First-principles data

According to r²SCAN+rVV10, tetragonal MnCsP (P4/nmm) has a bulk elastic modulus of 25 GPa.
According to r²SCAN+U+rVV10, the (11-20) facet of rhombohedral MnFr4Cl6 (R-3c) (nonmagnetic calculation) has a surface energy σ of 0.22 J/m2.
At the r2SCAN meta-GGA level, the (0001) facet of hexagonal V4KS8 (P-6m2) (remark: may be polar) shows a surface energy σ of 0.32 J/m2.
According to r2SCAN meta-GGA, Mn2Ga6P (Cmm2) (remark: the magnetic order is undecided) has a max. atomic moment of 3.71 μ_B, a volume magnetization μ0M of 0.00 T and an absolute spin polarisation at the Fermi level of 7 %.
According to r2SCAN meta-GGA, K2Ba2GaGe2 (Pm) has a formation energy from the elements of -0.45 eV per atom.
At the r2SCAN meta-GGA level, orthorhombic PtZn3O5 (Pmma) shows a net magnetization of 0.00 Bohr magnetons per atom.
At the HSE06 hybrid DFT level, Ir(NO2)3 (R-3) shows a calculated Eg^dir of 3.30 eV.
At the DFT-LDA level, trigonal BiCu (P3) shows a calculated Eg of 0.00 eV. When BiCu (phase not stated) is measured, the band gap is 0 eV (a metal, no gap).